Calculated properties

| Crystal | Space group | Case | Functional | Remark | Result |
|---|---|---|---|---|---|
| LuMnRh2 | Pmmm, no. 47 | - | GGA-PBEsol | - | density of states within about 0.4 eV of the Fermi level 0.553 states/eV per atom; largest spin moment on one atom 3.658 μB |
| HfCoPdIn | P4_2/mmc, no. 131 | - | r²SCAN | doubtful | density of states within about 0.4 eV of the Fermi level 0.397 states/eV per atom; spin polarisation near the Fermi level 9.42 %; largest spin moment on one atom 1.530 μB |
| VAgCd2 | P4/mmm | - | TM | - | density of states within about 0.4 eV of the Fermi level 0.566 states/eV per atom; largest spin moment on one atom 2.545 μB |
| Sc10FeRu | P-1, no. 2 | - | r²SCAN | - | density of states within about 0.4 eV of the Fermi level 1.038 states/eV per atom |
| Ta5Mo3 | P4/mmm, no. 123 | - | HSE | - | density of states within about 0.4 eV of the Fermi level 0.781 states/eV per atom |
| La2MnPt3As4 | P-4m2, no. 115 | ferromagnetic order | LAK | - | density of states within about 0.4 eV of the Fermi level 0.326 states/eV per atom; spin polarisation near the Fermi level -9.67 %; largest spin moment on one atom 4.007 μB |
| W2Mo2NbCrC6 | Cm | -3.6% biaxial strain in the (001) plane | TASK | - | density of states within about 0.4 eV of the Fermi level 0.292 states/eV per atom |
| SiPtGe | Pnma, no. 62 | - | r2SCAN-L | - | density of states within about 0.4 eV of the Fermi level 0.418 states/eV per atom |
| Ni3Cd | I4/mmm | no spin | BEEF-vdW | - | density of states within about 0.4 eV of the Fermi level 1.519 states/eV per atom |
| CMn2 | C2/m, no. 12 | moments aligned ↑↑↓↓ | AM05 | - | density of states within about 0.4 eV of the Fermi level 0.953 states/eV per atom; largest spin moment on one atom 1.401 μB |
| Zr8Zn4InGa3 | Immm, no. 71 | (010) biaxial strain, ε_∥ = -4.5%, ε_⊥ = 0 | GGA-PBEsol | - | density of states within about 0.4 eV of the Fermi level 0.647 states/eV per atom; energy relative to the unstrained cell 63.12 meV/atom; mean in-plane stress, positive in tension -13.36 GPa |
| TiMo3S6Te2 | P3m1, no. 156 | +1.6% (0001) biaxial strain | HSE06+D3(BJ) | - | density of states within about 0.4 eV of the Fermi level 0.156 states/eV per atom |